Simulation summary

Task: estimate the r²SCAN result for tetragonal Au4Mg4Ba (P42/nmc).
Answer: E_form -0.59 eV per atom